Task: estimate the HSE06 result for the (Sr_Hf + W_Hf) complex in monoclinic HfO2 (charge -1, spin 1/2, about C1 symmetry, nucleus: Hf with 7 O at 2.06 to 2.26 Å, 3.45 Å from the atom with the most spin) (remark: hardly checked against measurements for such a metal; the isotropic part lacks core polarization).
Answer: principal ¹⁷⁷Hf hyperfine value (smallest in size) 6.92 MHz, principal ¹⁷⁷Hf hyperfine value (middle in size) 7.45 MHz and principal ¹⁷⁷Hf hyperfine value (largest in size) 7.52 MHz